Calculated properties

[r2SCAN] orthorhombic GaLiMgP2 (space group Fdd2): ρ = 2.84 g cm⁻³, formation energy ΔEcp relative to the most competing phases = 81 meV/atom, atomisation energy per atom = 3.25 eV/atom
[r2SCAN] tetragonal Hf2O6Ti (space group P42/mnm): ρ = 7.82 g cm⁻³, formation energy ΔEcp relative to the most competing phases = 50 meV/atom, atomisation energy per atom = 7.42 eV/atom
[r2SCAN+rVV10] PbThO4 (space group P21/c): ρ = 9.73 g cm⁻³, formation energy ΔEcp relative to the most competing phases = 56 meV/atom, atomisation energy per atom = 6.06 eV/atom
[r2SCAN+rVV10] orthorhombic Al2GeO12Sb2Si (space group Cmm2): ρ = 5.70 g cm⁻³, formation energy ΔEcp relative to the most competing phases = 26 meV/atom, atomisation energy per atom = 5.51 eV/atom
[r2SCAN] monoclinic Hf9N24Ta7 (space group Pm): ρ = 12.64 g cm⁻³, formation energy ΔEcp relative to the most competing phases = 116 meV/atom, atomisation energy per atom = 7.16 eV/atom, density of states at the Fermi energy = 0.12 per eV per atom
[r2SCAN] orthorhombic Ba3NiZn2 (space group Cmcm): ρ = 4.79 g cm⁻³, formation energy ΔEcp relative to the most competing phases = 70 meV/atom, atomisation energy per atom = 2.37 eV/atom, density of states at the Fermi energy = 0.94 per eV per atom
[r2SCAN+rVV10] orthorhombic Be6CsP15Si9 (space group Cmcm): ρ = 2.66 g cm⁻³, formation energy ΔEcp relative to the most competing phases = 17 meV/atom, atomisation energy per atom = 4.31 eV/atom
[r2SCAN] AuCO3 (space group Cmcm): ρ = 6.36 g cm⁻³, atomisation energy per atom = 4.62 eV/atom